Simulation summary

SiH3 adsorbed on Si-terminated NiSi2(111) precovered with 3.3 acac per nm², 1.54 nm² cell, acac: acetylacetonate
functional: RPBE//rev-vdW-DF2
remark: the same calculation in rev-vdW-DF2 missed its lab check on clean surfaces; the clean surface's cell may differ in width
adsorption energy difference from the bare surface (positive if weaker): 0.46 eV

gas-phase reaction W(CH3)6 → W(CH3)5 + CH3
functional: a collision-limit estimate on r2SCAN-D4//PBE0-D3(BJ) with Lindemann falloff
remark: not checked against measurements
log10 of an upper bound on the rate constant in s⁻¹ at 300 °C, in 100 Pa of N2: 5.9

previously adsorbate-free (110) face of rutile-structure SnO2 loaded with 0.8 HCl per square nanometer, cell area 1.29 nm²
functional: r2SCAN+rVV10
remark: sensitive to the slab's thickness
mean Bader charge before modification of surface Sn bonded to 1 Cl of the added atoms: 2.53 e
mean Bader charge of surface Sn bonded to 1 added Cl, after modification: 2.52 e
mean d(Sn–O) of intact back bonds, pre-modification, surface Sn receiving 1 added Cl: 2.035 Å
average length of the unbroken Sn–O back bonds after surface modification, for surface Sn atoms with 1 added Cl attached: 2.086 Å

Hf atom adsorbed on divacancy-defective free-standing graphene
functional: HSE06+rVV10 on r2SCAN+rVV10 geometries
remark: not checked against measurements; leaving the opening costs more
trans-sheet penetration energy barrier measured from the as-landed position: 2.11 eV

H2O adsorbed on bare TiC(100), coverage 0.82 per nm², intact
functional: r2SCAN+rVV10
net Bader charge of the adsorbate: 0.00 e
ΔΦ: -0.26 eV

gaseous CF3CHF⁺, singlet, cation of: 1,2,2,2-tetrafluoroethyl radical
functional: ωB97X-D3(BJ)
minimum Hirshfeld charge on a single F atom: 0.00 e
most positive stockholder (Hirshfeld) charge of any F atom: 0.17 e
net Hirshfeld charge on the CH fragment: 0.56 e
Hirshfeld net atomic charge of the C with no bonded H neighbors: 0.27 e

zircon-type ZrSiO4, complex formed by a missing silicon atom and hydrogen at an interstitial site (v_Si–H_i), minimum-energy configuration at every charge state
functional: HSE06
remark: not checked against measurements
lowest principal elastic dipole moment at charge -3 and EF = Ev (positive sign: defect expands the lattice): 11.3 eV
intermediate principal value of the force dipole tensor (elastic dipole, positive for dilation of the crystal) in the -3 charge state, EF at the valence band top: 12.7 eV
P_max(q = -3, EF = E_VBM), largest eigenvalue of the elastic dipole tensor (positive = expansion): 21.1 eV

the reaction H2* → 2 H* on Mo(110) precovered with 2.3 C6H6 per nm², 1.75 nm² cell
functional: rev-vdW-DF2
remark: not checked against measurements
energy of reaction with all species adsorbed separately: -0.94 eV

amorphous InGaZnO4 of low density (4.75 g/cm³), O atom (bonded to 2 In and 1 Ga; 3.56 Å from the defect) at interstitial H (charge +1; as a hydroxyl; nearest metals Ga at 2.5 Å, Ga at 2.7 Å, In at 2.8 Å, Ga at 3.3 Å and Ga at 3.9 Å)
functional: r2SCAN
remark: not checked against measurements; a learned potential made the glass; includes a lasting rearrangement of the glass; without the cell's charged background, about 0.2 eV higher per unit of positive charge; with the core hole its sign may differ
initial-state O 1s core-level binding energy shift relative to the O average in the defect-free film: -0.20 eV
initial-state O 1s core-level shift (CLS) from the same atom's binding energy in the pristine structure: -0.35 eV

the reaction Ti(N(CH3)2)Cl2* → TiCl2* + N(CH3)2* on Si-terminated C54-TiSi2(111)
functional: rev-vdW-DF2
Ti-N separation at the saddle point for the dissociating bond: 2.78 Å
magnitude of the TS imaginary frequency with the slab atoms held fixed: 27 cm-1
transition-state net Bader charge of the adsorbate: -0.52 e
zero-point energy contribution to the forward activation barrier: -0.02 eV

lithium interstitial in amorphous WO3, net charge +1, Fermi energy at midgap, cell average over ground-state sites
functional: DD-PBE0 on r2SCAN geometries
remark: not checked against measurements; a learned potential made the glass; the glass settled further in some cells
insertion energy relative to an isolated Li atom: -6.69 eV

α-cristobalite SiO2(101) terminated by 4.9 non-geminal single silanol groups per nm², reaction O-Hf(NEtMe)3* + HCOOH → O-Hf(NEtMe)2(O2CH)* + HNEtMe (co-reactant's ligand exchange; following O-H* + Hf(NEtMe)4 → O-Hf(NEtMe)3* + HNEtMe; the grafted Hf is bonded to one O and one OH of the surface), surface supercell of 1.63 nm²
functional: r2SCAN+rVV10
remark: not checked against measurements
E_ads of the unreacted molecule (negative = bound): -0.79 eV
reaction energy at the most stable site found, from separated reactants to separated products: -1.13 eV

AlN in P63mc, hexagonal, wurtzite, uniaxial compression along [10-10], all other stress components relaxed
functional: PBEsol
true compressive stress at 12% compression: 29.6 GPa
true compressive stress at 13% compression: 29.7 GPa
true compressive stress at 14% compression: 29.6 GPa
true compressive stress at 14.5% compression: 28.9 GPa
true compressive stress at 15% compression: 28.1 GPa
true compressive stress at 16% compression: 25.9 GPa

anatase TiO2 in I41/amd, tetragonal, complex formed by a fluorine dopant on an oxygen site and a nitrogen dopant on an oxygen site (FO–NO), q = 0
functional: r2SCAN
remark: such values missed their lab check
mean initial-state O 1s binding energy shift of 2 atoms at 3.7 Å from the defect centre, relative to the pristine crystal: 0.01 eV
mean initial-state O 1s binding energy shift of 2 atoms at 3.9 Å from the defect centre, relative to the pristine crystal: -0.02 eV
O 1s binding energy shift relative to defect-free bulk in the initial-state approximation (single atom 4.8 Å from the defect centre): 0.24 eV
O 1s binding energy shift relative to defect-free bulk in the initial-state approximation (single atom 4.9 Å from the defect centre): -0.11 eV

bare Si(100), with buckled dimers (p(2×2)), C atom (in C3H9OSi; bonded to 3 H and Si; one of 3 alike) of reacted SiMe3(OMe) (split into C3H9OSi (on Si) and CH3 (on Si)), coverage 0.85 per nm²
functional: r2SCAN+rVV10
remark: other products may be lower
interatomic distance between bonded C and H atoms: 1.09 Å
interatomic distance between bonded C and Si atoms: 1.86 Å
vertical position with respect to the top non-H surface atom prior to adsorption: 2.3 Å

gaseous AlCl2(NiPr2)
functional: PBE0-D3(BJ)
Al-Cl internuclear separation (center-ligand): 2.089 Å
Al-N internuclear separation (center-ligand): 1.758 Å
central Al atomic charge from intrinsic atomic orbitals: 1.05 e
net Bader charge on the Al center: 2.40 e

amorphous WO3 with 4.1 OH/nm² (model of the native oxide on W), reaction O-H* + MoOCl4 → O-MoCl4(OH)*, 1.46 nm² surface unit cell, gas-phase pressure of 10 Pa
functional: transition-state theory on rev-vdW-DF2//r2SCAN+rVV10
remark: this method missed its lab check on sticking probabilities; one patch of a glass that a learned potential made; other bonds change too; the product can fall back, so it assumes a further step that takes 1 s; the saddle may be that of another motion; with estimated vibrations
log10 of net reaction events per site per second at 150 °C, disregarding competing reactions: -12.1
log10 of net reaction events per site per second at 250 °C, disregarding competing reactions: -12.6
log10 of net reaction events per site per second at 350 °C, disregarding competing reactions: -12.8
log10 of net reaction events per site per second at 450 °C, disregarding competing reactions: -13.0

ZrO2, tetragonal, S.G. P42/nmc, 6.25% of cation sites occupied by Ti, coherent with the (001) plane of the polar phase at 0% biaxial strain, in its own most stable orientation, one SQS supercell (Zr30Ti2O64)
functional: r2SCAN+rVV10
mean Ti charge state from Bader partitioning, positive for electron loss: 2.34 e
mean Zr charge state from Bader partitioning, positive for electron loss: 2.69 e
mean O charge state from Bader partitioning, positive for electron loss: -1.34 e

SiHI3_ad → SiI3_ad + H_ad on δ-Ni2Si (100) (Ni-terminated, axes b < a < c)
functional: rev-vdW-DF2
remark: not checked against measurements
energy of reaction with all species adsorbed separately: -0.66 eV

gaseous OsBr2, name: osmium dibromide
functional: ωB97X-D3(BJ)
energy of zero-point vibrations: 0.040 eV

loss of one H atom from adsorbed COOH to the Ru(10-15) surface, leaving CO2* and H*
functional: rev-vdW-DF2
remark: this method missed its lab check
activation energy from the adsorbed reactant: 0.75 eV

reactant complex for the gas-phase reaction of Si(CH3)3(OCH3) with Si(OH)(OSiH3)3 to give Si(CH3)3(OSi(OSiH3)3) and CH3OH, singlet; second reactant: a molecular model of a lone silanol; surface modeled: silica
functional: PW6B95-D3(BJ)//ωB97X-D3(BJ)
remark: not checked against measurements
H_rel (298 K, separated reactants as zero): -43.7 kJ/mol

hydroxylated MgO(111), with 13.1 bridging OH per nm², etch step *Mg + *OH + HCl(g) → *Mg-Cl + H2O(g) (HCl turning OH into H2O), in-plane cell area of 0.91 nm²
functional: HSE06-D3(BJ)//r2SCAN+rVV10
remark: the saddle covers only a later part of the step; the saddle may be that of another motion
calculated Eg of the thin slab at the TS, surface states included: 3.49 eV

one Hf atom filling a single Ni vacancy 0.2 Å beneath the Al/Ni-terminated (110) facet of NiAl
functional: RPBE on rescaled rev-vdW-DF2 geometries
remark: the same calculation in rev-vdW-DF2 missed its lab check on pure metals; run without spin, though it may be magnetic
Hf-on-Ni substitutional formation energy E_form with chemical potentials from the elemental solids (Ni ferromagnetic): 1.26 eV
energy of segregation from the corresponding site 4.2 Å deep to this site (negative if favorable): -1.08 eV